First-principles data

compound  space group  system  theory  remark  ratio of electrical conductivity to that of the bulk for a common constant relaxation time
CoSi2  Fm-3m  free-standing 0.75 nm thick (110) film, 4 atomic layers, with 5 F atoms/nm² adsorbed in an ordered layer on the top face, 300 K, current along [1-10]  r2SCAN  not checked against measurements  0.362